With r²SCAN, we obtain for crystalline Hf3WN4/a-Al2O3, with 4.5 O/nm² at the interface (remark: a learned potential made the glass; this method failed its lab check) a gate electrode EWF of 4.339 eV.
With r²SCAN, we obtain for Ni3La on amorphous ZrO2 (remark: a learned potential made the glass; this method failed a lab check: effective work function on HfO₂) a gate electrode EWF of 3.592 eV.
Calculations on Cd on amorphous Al2O3 with r²SCAN (remark: a learned potential made the glass; this method failed a lab check: effective work function on HfO₂) yield a gate electrode EWF of 3.792 eV.
With r²SCAN, we obtain for crystalline Ta3Ir on amorphous ZrO2 with 2 O/nm² between them (remark: a learned potential made the glass; this method failed its lab check) a gate electrode EWF of 3.888 eV.
Calculations on Ag3Rh/a-ZrO2 with r²SCAN (remark: a learned potential made the glass; this method failed a lab check: effective work function on HfO₂) yield a gate electrode EWF of 4.176 eV.
With r²SCAN, we obtain for crystalline TiZrN2/a-Al2O3 (remark: a learned potential made the glass; this method failed its lab check) a gate electrode EWF of 3.382 eV.
Calculations on WZn/a-ZrO2 with r²SCAN (remark: a learned potential made the glass; this method failed a lab check: effective work function on HfO₂) yield a gate electrode EWF of 3.942 eV.
With r²SCAN, we obtain for W3Zr/a-Al2O3 (remark: a learned potential made the glass; this method failed a lab check: effective work function on HfO₂) a gate electrode EWF of 3.874 eV.